Simulation summary

Task: estimate the HSEsol result for the (100) surface of SnGeSi (C2/m) (18.6 Å film, hydrogen-capped).
Answer: ionization energy 4.7 eV

Q: What does HSE06@PBE give for the (11-20) ordered Ga₀.₈Al₀.₂As surface (Cm) (6.0 Å film)?
A: The ionization energy is 5.5 eV.

Task: estimate the DFT (PBE) result for the (11-20) surface of GaAlN2 (P3m1) (6.3 Å film).
Answer: ionization energy 5.9 eV

Task: estimate the DFT (PBE) result for the (110) half-Heusler ZrCoBi surface (8.8 Å film).
Answer: ionization energy 4.0 eV

Q: What does DFT (r2SCAN) give for the (010) TaVO₅ surface (P2₁/m) (9.3 Å film)?
A: The ionization energy is 6.7 eV.

Q: What does hybrid DFT (HSE06) give for the (010) Ga₂AlAs₂Sb surface (Cm) (4.2 Å film)?
A: The ionization energy is 5.6 eV.

Task: estimate the PBE+D3 result for a sheet of Ge5SiP6 (Cm) (2 layers).
Answer: ionization energy 5.2 eV

Task: estimate the DFT (PBEsol) result for an atomically thin sheet of ordered GaTe₀.₂₅Se₀.₇₅ (remark: doubtful).
Answer: ionization energy 5.6 eV

Task: estimate the HSE06@PBE result for an atomically thin sheet of ordered GaTe₀.₅Se₀.₅ (P6₃mc) (1 layer) (remark: doubtful).
Answer: ionization energy 5.5 eV

Task: estimate the PBE+D3 result for the (010) Ge₇C surface (Cm) (7.6 Å film).
Answer: ionization energy 4.6 eV

Task: estimate the DFT (PBE) result for the (11-20) ordered Cd₀.₅Hg₀.₅Te surface (P3m1) (4.6 Å film).
Answer: ionization energy 5.3 eV

Q: What does DFT (PBE) give for the (11-20) SnSi₂ surface (P3m1) (6.2 Å film, hydrogen-capped)?
A: The ionization energy is 4.8 eV.

Q: What does rev-vdW-DF2 give for an atomically thin sheet of ZrTi₂SnS₈ (P2) (2 layers) (remark: doubtful: the cells may differ in a second way, such as a distortion that only some of them made, so their differences needn't come from the stated change)?
A: The ionization energy is 6.5 eV.

Q: What does PBEsol+D3(BJ) give for a sheet of SnSSe (C2/m) (1 layer)?
A: The ionization energy is 6.2 eV.

Q: What does DFT (PBEsol) give for the (010) Ge₂BiSbTe₅ surface (Cm) (9.3 Å film)?
A: The ionization energy is 4.7 eV.

Task: estimate the HSE06@PBE result for a sheet of PbSnS2 (remark: doubtful).
Answer: ionization energy 4.2 eV